First-principles data

Within DFT-r2SCAN, Mn substituting for Sc in Sc2MgSi2 (space group No. 127) (1 in every 12 substituted) is found to have a density of states within about 0.4 eV of the Fermi energy of 0.380 states/eV per atom, a spin polarization P close to the Fermi level of 7.43 %, a total magnetization of the cell of 3.757 μB and a maximum local spin moment of 4.063 μB.

Within DFT-PBEsol, Pb substituting for Sn (next to 8 In and 4 Sn) in In4Sn5 (space group I4/mmm) (1 in 15) (remark: doubtful) is found to have a density of states within about 0.4 eV of the Fermi energy of 0.462 states/eV per atom.

Within SOGGA, Hf substituting for Sc in Au2RhSc (space group No. 139) (1 in every 9 substituted) is found to have a density of states within about 0.4 eV of the Fermi energy of 0.444 states/eV per atom.

Al substituting for Pt (site 2 of 2) in Cu7Pt4Rh (space group No. 164) (6.25% Al doping) was studied in MS1, where its density of states within about 0.4 eV of the Fermi energy equals 0.544 states/eV per atom.

Within MN12-SX, As substituting for Si (next to 6 Si) in GeSi7 (space group R-3m) (1 in 28) is found to have a density of states within about 0.4 eV of the Fermi energy of 0.378 states/eV per atom.

Cu3AsSe4 (space group P-43m) was studied in DFT-PBEsol, where its density of states within about 0.4 eV of the Fermi energy equals 0.468 states/eV per atom.

Within r2SCAN+rVV10, a neutral Hf vacancy (site 2 of 2) in TaHf3Se8 (space group No. 164) (36 atoms/cell) is found to have a density of states within about 0.4 eV of the Fermi energy of 0.422 states/eV per atom.

GaAlRh2Ge (space group No. 8) was studied in DFT-r2SCAN, where its density of states within about 0.4 eV of the Fermi energy equals 0.411 states/eV per atom and its ΔE_mix vs. P-3m1 Rh2Ga2Ge and P-3m1 Rh2Al2Ge equals -4.686 meV atom⁻¹.

Within DFT-HSE06, Sr2Au4InSn3 (space group P-4m2) is found to have a density of states within about 0.4 eV of the Fermi energy of 0.344 states/eV per atom.

Within DFT-PBEsol, C substituting for N (site 2 of 2) in InZr4N3 (space group No. 194) (1 in every 18 substituted) is found to have a density of states within about 0.4 eV of the Fermi energy of 0.273 states/eV per atom.

Al6Cu3Ag (space group No. 156) was studied in optB88-vdW, where its density of states within about 0.4 eV of the Fermi energy equals 0.296 states/eV per atom.

A neutral Ag vacancy in AgAuSn (space group F-43m) (24-atom cell) was studied in DFT-r2SCAN, where its density of states within about 0.4 eV of the Fermi energy equals 0.388 states/eV per atom.

Within r2SCAN+SOC, a neutral Cu vacancy in CuPd6Pt (space group No. 123) (32 atoms/cell) is found to have a density of states within about 0.4 eV of the Fermi energy of 1.388 states/eV per atom.

A neutral S interstitial in Sc8P3Te3S (space group No. 166) (30 atoms/cell) was studied in DFT-PBEsol, where its density of states within about 0.4 eV of the Fermi energy equals 0.475 states/eV per atom.

Within DFT-HSE06, a neutral Y vacancy (14-fold site) in In2NiY6 (space group No. 189) (27 atoms/cell) is found to have a density of states within about 0.4 eV of the Fermi energy of 0.877 states/eV per atom.

Co5Ge3 (space group No. 193) was studied in DFT-r2SCAN, where its density of states within about 0.4 eV of the Fermi energy equals 0.652 states/eV per atom, its spin polarization P close to the Fermi level equals -50.11 % and its maximum local spin moment equals 1.256 μB.